Calculated properties

Compound & Symmetry & Method & Calculated lowest direct bandgap [eV] & Calculated Eg (with SOC) [eV] \\
\hline
As6CCa10O27 & P1, triclinic & hybrid DFT (HSE06) & 5.67 & 5.67 \\